MgInAlO4 [R3m], neutral aluminum antisite on the indium site, supercell size: 28 atoms, reference: pure elements by DFT (PBEsol) → formation energy -2.8 eV
β-elemental tin [I41/amd], (001) surface plane, 8.7 Å slab by DFT-LDA → E_vac − E_F 4.2 eV [experiment: Sn (β (white), I41/amd): work function 4.42 eV (photoelectric)]
orthorhombic distrontium silicide, (010) surface plane, 7.7 Å slab by PET-MAD-S 1.6 (machine-learned potential) → specific surface energy 0.7 J/m2
WMoO5 [Amm2], (010) surface, 7.5 Å film by PET-OMat-S (machine-learned potential) → specific surface energy 0.7 J/m2
SnPtSe4 [P2/c], sheet, 2-layer by DFT (PBE) → conduction band minimum below the vacuum level 4.8 eV
zincblende gallium bismide by DFT (PBEsol) → a 6.332 angstrom, volumetric mass density 7.292 g/cc, average nearest-neighbor distance ⟨d_NN⟩ 2.742 angstrom, shortest interatomic distance 2.742 angstrom
C [Ia-3], (001) surface, 8.9 Å film, hydrogen-capped by HSE06@PBE → theoretical energy gap 3.2 eV [experiment: bulk C (diamond, Fd-3m): band gap 5.5 eV (298 K)]
Zr5Al2C3 [R-3m], boron-on-carbon substitution (site 1 of 2), 1 out of 9 by r2SCAN meta-GGA → density of states within about 0.4 eV of the Fermi energy 0.333 states/eV per atom
WC-type tantalum(III) nitride, (11-20) surface plane, 8.8 Å slab by r2SCAN meta-GGA → specific surface energy 3.5 J/m2
Pt2SiGe [Pmc21], (010) surface, 18.3 Å film by rev-vdW-DF2 → density of states within about 0.2 eV of the Fermi energy 0.410 states/eV per atom
SbGaSe2Te [R3m], sheet, 3-layer by DFT (PBE) → DOS at the Fermi level 0.142 states/eV per atom
Ga2SbBi [R3m], neutral Ga vacancy (next to 1 Bi and 3 Sb), 28-atom cell by DFT (PBE) → mean radial displacement of the defect's first coordination shell (positive outward) -0.325 angstrom, maximum host-atom displacement 0.484 angstrom
zincblende tin monocarbide [F-43m], (110) surface plane, 8.9 Å slab, dangling bonds saturated with H by HSE06@PBE → theoretical minimum direct energy gap 2.647 eV
sodium hexafluoroarsenate(V) [Fm-3m], (001) surface plane, 4.0 Å slab by PBEsol+D3 → specific surface energy 0.2 J/m2
WMoS3Se [Cm], neutral selenium vacancy defect, periodic cell with 36 atoms by PBE0@PBE → theoretical widest gap in the density of states around E_F 1.521 eV, theoretical HOMO-LUMO energy gap ΔE_HL 1.521 eV
Heusler TiCo2Mn, (110) surface plane, 8.3 Å slab by r2SCAN meta-GGA (remark: doubtful: it includes the strain energy of another functional's geometry) → specific surface energy 2.6 J/m2